DFT results

Compound; Space group; System; Functional; Remark; Result; experiment
L21 GaCo2Hf; -; neutral V_Ga, supercell of 32 atoms; HSE06; -; "DOS within ~0.4 eV of E_F 0.588 states/eV per atom; spin polarisation of the electronic states near the Fermi level -42.08 %; total magnetic moment per cell 18.75 μ_B; maximum site-projected spin moment 1.607 μ_B"; -
Ti3Ir2Pd; P4/mmm; neutral Ti-on-Pd antisite, 24-atom cell; HSE06; -; DOS within ~0.4 eV of E_F 0.695 states/eV per atom; -
orthorhombic Zn4La; Cmcm; neutral V_Zn (site 1 of 3), supercell of 30 atoms; BEEF-vdW; -; DOS within ~0.4 eV of E_F 0.668 states/eV per atom; -
tetragonal Sn2CdSe3; I4/mmm; -; rev-vdW-DF2; -; DOS within ~0.4 eV of E_F 0.147 states/eV per atom; -
Ba4Cu3O6Se; Im-3m; neutral O vacancy, 28-atom cell; HISS+SOC; -; DOS within ~0.4 eV of E_F 0.174 states/eV per atom; -
rhombohedral vanadium sesquioxide; -; -; GAM; -; "DOS within ~0.4 eV of E_F 0.714 states/eV per atom; spin polarisation of the electronic states near the Fermi level 99.28 %; maximum site-projected spin moment 1.981 μ_B"; ordered moment = 1.2 μB (for V)
Sc6Al2N; Fm-3m; neutral H interstitial, 36-atom cell; PBEsol; -; DOS within ~0.4 eV of E_F 0.822 states/eV per atom; -
Hf2RuGe2; P4/mbm; neutral Hf-on-Ru antisite, 30-atom cell; HSE06; -; DOS within ~0.4 eV of E_F 0.332 states/eV per atom; -
orthorhombic AgPd3; Cmmm; neutral N_i, supercell of 32 atoms; PBEsol; -; DOS within ~0.4 eV of E_F 0.951 states/eV per atom; -
orthorhombic AlV3N; Cmcm; -; r²SCAN; -; "DOS within ~0.4 eV of E_F 0.778 states/eV per atom; shear modulus (VRH average) 78.22 GPa; E_Hill 206.6 GPa; ν (Hill average) 0.321; longitudinal sound velocity v_l (polycrystalline) 7.407 km s⁻¹; polycrystalline transverse sound velocity 3.806 km s⁻¹"; -
Ba8Bi5Te; I-4; Sb substituting for Bi (site 2 of 2), 1 in 10; r²SCAN; -; DOS within ~0.4 eV of E_F 0.707 states/eV per atom; -
NbCrGaC; P63mc; B substituting for C, 1 in 8; TM; doubtful: the cell isn't fully relaxed; DOS within ~0.4 eV of E_F 0.646 states/eV per atom; -